{"compound": "hexagonal CdS", "system": "germanium-for-cadmium substitution (Ge_Cd)", "method": "r2SCAN+rVV10 with HSE06 band edges", "remark": "a charge may not be stable", "charge-state transition level (+2/+1) referenced to the VBM [eV]": 1.40, "charge-state transition level (+2/+1) under the CBM [eV]": 0.82, "charge-state transition level (+1/0) referenced to the VBM [eV]": 1.42, "charge-state transition level (+1/0) under the CBM [eV]": 0.81}
{"compound": "4H-SiC", "system": "boron-for-carbon substitution (B_C), k configuration on the C sublattice, M(q = 0) = 1 μ_B, M(q = -1) = 0 μ_B", "method": "r²SCAN", "remark": "this method missed its lab check", "charge-state transition level (0/-1) referenced to the VBM [eV]": 0.35, "charge-state transition level (0/-1) under the CBM [eV]": 2.26, "measured": "SiC (4H, P63mc): defect level above the valence band = 647 meV (for B, acceptor, photoluminescence), defect level above the valence band = 300 meV (for B, acceptor, shallowest site)"}
{"compound": "m-HfO₂", "system": "bismuth-for-hafnium substitution (Bi_Hf), μ_tot(q = 0) = 1 μB, μ_tot(q = -1) = 0 μB", "method": "DD-r2SCAN", "remark": "one charge is never the lowest (negative U)", "charge-state transition level (0/-1) referenced to the VBM [eV]": 2.38, "charge-state transition level (0/-1) under the CBM [eV]": 4.20}
{"compound": "polar orthorhombic ZrO₂", "system": "arsenic-for-oxygen substitution (As_O), at the 4a Wyckoff position with 3 Zr + 1 O neighbours, average distance 2.23 Å", "method": "HSE06", "remark": "an unsure finite-size correction; the host's gap may be too narrow; not checked against measurements", "charge-state transition level (+5/+3) referenced to the VBM [eV]": 2.46, "charge-state transition level (+5/+3) under the CBM [eV]": 3.07}